Compound  Symmetry  Case  Theory  Remark  Result
interstitial Pt in amorphous MoN  -  initially placed in the largest voids and relaxed, averaged over sites  r²SCAN  a learned potential made the glass  QTAIM charge of Pt at the equilibrium position -0.40 e; atoms-in-molecules (AIM) volume of Pt at its stable site 19.2 Å^3; m_Pt at the local minimum 0 μB; d_NN of Pt at its relaxed site 2.19 Å
W2C  P-31m  Pt_i diffusion  r²SCAN  -  Q_B(Pt, TS) from Bader charge analysis -0.79 e; transition-state platinum magnetic moment 0 μB; relaxation volume ΔV_rel at the transition state 17.2 Å^3; shortest Pt-C interatomic distance at the saddle point 2.23 Å; shortest Pt-W interatomic distance at the saddle point 2.41 Å
Ni2Si  Pnma  Pt_i diffusion, b is the shortest and c the longest lattice vector  r²SCAN  -  Bader charge on Pt in the most stable configuration -0.95 e; Pt magnetic moment in the lowest-energy configuration 0 μB; defect-induced volume change upon relaxation, lowest-energy state 23.4 Å^3; shortest Pt-Si distance in the lowest-energy state 2.41 Å; shortest Pt-Ni distance in the lowest-energy state 2.65 Å
IrSi  Pnma  Pt migration by the vacancy mechanism, on Si's site, paired with a vacancy of Si, axes b < a < c  r²SCAN  -  Q_B(Pt, TS) from Bader charge analysis -0.66 e; transition-state platinum magnetic moment 0 μB; relaxation volume ΔV_rel at the transition state 3.7 Å^3; shortest Pt-Si interatomic distance at the saddle point 2.27 Å; shortest Pt-Ir interatomic distance at the saddle point 2.60 Å
clean Pt(111) surface  -  surface Pt atom (bonded to 9 Pt, and to O of the adsorbate; level with the adsorbate-free surface's top heavy atom; one of 2 alike) beside the adsorbed product of the step H2O → OH* + H* (H2O dissociates at a bond to H), adsorbate coverage of 0.94 per nm²  r2SCAN on r2SCAN+rVV10 geometries  the program warned about the relaxation's electronic state; the product may have lower forms  Q_Bader of Pt (ground state) 0.15 e; q_Bader(Pt) with the core hole (hole charge included) 0.17 e
Pt interstitial in hydrogenated amorphous silicon carbonitride (a-SiCN:H, 39 at.% H)  -  charge: 0, configurational average over supercells  r²SCAN  the glass is a bond-switching model  Bader charge of Pt in the initial-state minimum before the hop -0.79 e; net magnetic moment (spin) before the hop 0.0 μB; distance between Pt and the closest neighboring atom in the initial configuration for migration 1.87 Å; E_strain of the glass (initial state of migration) 2.88 eV
bare β-Si3N4(0001)  -  Pt atom (in C8H12Pt; bonded to 3 C, and to N of the surface) of reacted Pt(MeCp)Me3 (split into C9H15Pt (on N and Si) and H (on N)), coverage 0.67 per nm²  r2SCAN on r2SCAN+rVV10 geometries  the surface is metastable, as it has a lower form; other products may be lower  Q_Bader of Pt (ground state) 0.53 e; q_Bader(Pt) with the core hole (hole charge included) 0.55 e; Bader electrons gained by the adsorbate upon core-hole creation (overestimates the charge transfer) 0.34